DFT results

Within PET-OMat-S (machine-learned potential), Mg2InPN4 in Pmn21 is found to have a formation energy of -0.73 eV per atom.

Within HSE06, Hf2Cr3Ir in P63/mmc is found to have a formation energy of 0.19 eV per atom.

orthorhombic Ga₅AlAs₄Sb₂ in Pmm2 was studied in HSE06, where its formation energy equals -0.38 eV per atom.

rhombohedral Mn₃Fe₂Co₂ in R3m was studied in r2SCAN (remark: doubtful: it includes the strain energy of another functional's geometry), where its formation energy equals 0.54 eV per atom.

tetragonal Hf₅NbIn₂ in I4/mmm was studied in r2SCAN, where its formation energy equals -0.11 eV per atom.

Within PBEsol, hexagonal Sr₂Mg₆Zn₃ in P6̄2m is found to have a formation energy of -0.06 eV per atom.

Cu4TiTe4 in I-42m was studied in SCAN (remark: doubtful: it includes the strain energy of another functional's geometry), where its formation energy equals -0.32 eV per atom.

orthorhombic Na₂SnI₂Cl₂ in Cmmm was studied in HSE06, where its formation energy equals -1.29 eV per atom.

trigonal Ru₄IrCo₅ in P3m1 was studied in MACE-MPA-0 (machine-learned potential), where its formation energy equals 0.09 eV per atom.

Within SevenNet-0 (machine-learned potential), monoclinic Ba₃Mg₃CdAu₄ in Cm is found to have a formation energy of -0.60 eV per atom.

Within r2SCAN+D3(BJ), orthorhombic AgHS in Aem2 is found to have a formation energy of -0.16 eV per atom.

Within vdW-DF3-opt2, tetragonal Ca₄GeTe₅ in I4 (remark: doubtful: it includes the strain energy of another functional's geometry) is found to have a formation energy of -1.36 eV per atom.

Within mBEEF, tetragonal Mg₂SeTe in P4/mmm is found to have a formation energy of -1.05 eV per atom.

Sr3SiO5 in P4/ncc was studied in r2SCAN+D3(BJ), where its formation energy equals -3.28 eV per atom.

Mg5Zr4 in I4/mmm was studied in HSE06, where its formation energy equals 0.01 eV per atom.

Within BLYP, orthorhombic Ti₅Re₃ in Pmm2 (remark: doubtful: it includes the strain energy of another functional's geometry) is found to have a formation energy of -0.24 eV per atom.

YCuSnS3 in Ama2 was studied in SOGGA11 (remark: doubtful: it includes the strain energy of another functional's geometry), where its formation energy equals -1.01 eV per atom.

Within r2SCAN+rVV10, a two-dimensional (2D) nanosheet of monoclinic MgGeO₃ in P2₁/m (1-layer slab) (remark: doubtful: it includes the strain energy of another functional's geometry) is found to have a formation energy of -2.33 eV per atom.

Within PBEsol, monoclinic Mg₂Cu₂HfSiO₈ in C2/m is found to have a formation energy of -2.20 eV per atom.

hexagonal Sc₃Ir₂In₃ in P6̄2m was studied in PBEsol, where its formation energy equals -0.67 eV per atom.

Zn5S4Se in I-4 was studied in WC (remark: doubtful: it includes the strain energy of another functional's geometry), where its formation energy equals -0.73 eV per atom.

Within SevenNet-l3i5 (machine-learned potential), cubic Ba₂CaSeO₆ in Fm3̄m is found to have a formation energy of -2.14 eV per atom.

VPt in P4/mmm was studied in PBEsol, where its formation energy equals -0.58 eV per atom.

Within PET-OMAD-S (machine-learned potential), orthorhombic PtPdGe₂ in Pmn2₁ is found to have a formation energy of -0.52 eV per atom.